| Compound | Symmetry | Method | Result |
|---|---|---|---|
| PbCu12Cd6Ge5Te24 | C2 | HSEsol | crystallographic density D_x 6.21 g cm⁻³; energy above the convex hull of competing phases 13 meV atom⁻¹ |
| AlIn3O6 | Ia-3 | r²SCAN | crystallographic density D_x 6.51 g cm⁻³; energy above the convex hull of competing phases 70 meV atom⁻¹; E_coh per atom 4.91 eV per atom |